## HfSnS3 (Pnma)
r2SCAN+rVV10 results
formation enthalpy: -1.3 eV atom⁻¹

## magnesium beryllium fluoride (MgBeF₄) (Cmcm)
r2SCAN+rVV10 results
formation enthalpy: -3.7 eV atom⁻¹

## NiB12 (R-3m)
r2SCAN results
formation enthalpy: 0.1 eV atom⁻¹

## Fe₈Os₅Ir₃Al₃₁ intermetallic (Pmm2)
r2SCAN results
formation enthalpy: -0.4 eV atom⁻¹

## B82-Zr₂Al
PBEsol results
formation enthalpy: -0.4 eV atom⁻¹

## Cs2AlRe(CN)6 (Fm-3m)
r2SCAN+rVV10 results
formation enthalpy: -0.5 eV atom⁻¹

## silver aluminum sulfide (R3m)
r2SCAN+rVV10 results
formation enthalpy: -0.8 eV atom⁻¹

## Re₃CO (P3̄m1)
r2SCAN results
formation enthalpy: -0.5 eV atom⁻¹